Computed values

Compound & System & Functional & Interatomic Cl-Zr distance in the activated complex (bond made by the reaction) [Å] & Interatomic Al-F distance in the activated complex (bond made by the reaction) [Å] & r(Al-Cl) at the TS, bond broken [Å] & r(F-Zr) at the TS, bond broken [Å] & Lower-bound estimate of the imaginary harmonic frequency at the transition state [cm^-1] \\
\hline
β-ZrF$_{4}$ (-111) surface & ligand transfer F* + AlCl2(CH3) → Cl* + AlFCl(CH3), which hands Cl to a top Zr atom (originally bonded to 6 F), 1.80 nm² supercell & r²SCAN+rVV10 & 2.53 & 1.80 & 2.47 & 2.12 & 83 \\